DFT results

With r2SCANh, we obtain for Ca2YSbO6 in C2/m a formation energy of -2.92 eV per atom.
With HSE06, we obtain for Na3B3OBr in I4/mmm a calculated least direct gap of 1.67 eV.